Within PBEsol, C1b MnNiSb(110) (6.2 Å film) (remark: doubtful: the average over energy may be far from the value at the Fermi level itself, and can even change the other way) is found to have a spin polarization around the Fermi energy of 26.65 %.

A (11-20) thin film of AuPd (about 7 Å thick ({110} on the underlying cubic axes), with Ni for the outermost Pd) was studied in PBEsol, where its spin polarization around the Fermi energy equals -54.25 % and its highest spin magnetic moment among all atomic sites equals 0.812 Bohr magnetons.

A substitutional indium impurity at the silicon site (In_Si) in Heusler MnCo2Si (1 in 8) was studied in r2SCAN (remark: doubtful: the average over energy may be far from the value at the Fermi level itself, and can even change the other way), where its spin polarization around the Fermi energy equals 81.45 %.

Within PBEsol, NiCoMn2(110) (P4/mmm) (8.1 Å film) is found to have a spin polarization around the Fermi energy of 36.16 % and a highest spin magnetic moment among all atomic sites of 3.281 Bohr magnetons.

L12 FeNi3(111) (6.0 Å film) was studied in PBEsol (remark: doubtful), where its spin polarization around the Fermi energy equals -54.21 %.

A (001) thin film of In (about 13 Å thick, with Ti for the outermost In) was studied in PBEsol, where its spin polarization around the Fermi energy equals 22.79 % and its highest spin magnetic moment among all atomic sites equals 1.075 Bohr magnetons.

The (001) surface of FeB-type MnB (Pnma) (8.1 Å film) was studied in PBEsol, where its spin polarization around the Fermi energy equals 31.45 % and its highest spin magnetic moment among all atomic sites equals 2.084 Bohr magnetons.

Ni2Pt (I4/mmm) was studied in LDA (remark: doubtful), where its spin polarization around the Fermi energy equals -50.01 %.

Within PBE, the (010) surface of MgCu2O3 (Pmmn) (9.5 Å film) (remark: doubtful) is found to have a spin polarization around the Fermi energy of -7.69 %.

Within PBEsol, ordered FeSe0.5Te0.5 (Pmmn) (remark: doubtful) is found to have a spin polarization around the Fermi energy of -24.87 %.

Within PBEsol, Al2AgCo(110) (P4/mmm) (6.0 Å film) (remark: doubtful) is found to have a spin polarization around the Fermi energy of -21.92 % and a highest spin magnetic moment among all atomic sites of 0.392 Bohr magnetons.

The (110) surface of Heusler ZrCo2Sn (Fm-3m) (8.8 Å film) was studied in PBEsol (remark: doubtful), where its spin polarization around the Fermi energy equals -0.39 %.

Within PBEsol, Pd2NiCo3Fe3(10-10) (P31m) (15.4 Å film) is found to have a spin polarization around the Fermi energy of -69.14 %.

Experimentally, FeBiO3 (R3c) has an ordered moment of 3.75 μB (R3c, for Fe). R-phase FeBiO3 was studied in PBE (remark: not the ground state), where its spin polarization around the Fermi energy equals -50.02 % and its highest spin magnetic moment among all atomic sites equals 3.357 Bohr magnetons.

Within PBEsol, L12 GaNi3(111) (8.1 Å film) is found to have a spin polarization around the Fermi energy of -38.44 %.

Within PBE, a neutral carbon vacancy (Vac_C) (site 2 of 4) in V3Al3C4O4 (Pm) (28-atom cell) is found to have a spin polarization around the Fermi energy of 50.42 %, a M_tot per cell of 5.996 Bohr magnetons and a highest spin magnetic moment among all atomic sites of 1.125 Bohr magnetons.